According to r²SCAN+rVV10, a 5-atom In cluster on the bare α-Al2O3(0001) surface (most stable isomer not lying flat on the surface) has a shortest intracluster In–In distance of 2.97 Å, a nearest-neighbour distance to surface O of 2.28 Å, a cluster net charge from Bader analysis of 1.05 e, a total Hirshfeld spin moment of the cluster of 0.6 Bohr magnetons and a cluster adhesion energy referenced to the unrelaxed gas-phase cluster in its supported shape (positive means bound) of 4.22 eV.